{"compound": "T-lanthanum cuprate", "space_group": "I4/mmm", "method": "r2SCAN+U", "bulk modulus [GPa]": 160, "observed": "La2CuO4 (Cmce): bulk modulus 122 GPa (ceramic, corrected to zero porosity)"}
{"compound": "Re2Si3", "space_group": "I4/mmm", "method": "r²SCAN", "bulk modulus [GPa]": 269}
{"compound": "MnV11N6", "space_group": "Cm", "method": "r²SCAN", "bulk modulus [GPa]": 259}
{"compound": "magnesium cyanamide (MgCN2)", "space_group": "I-42d", "method": "r²SCAN", "bulk modulus [GPa]": 251}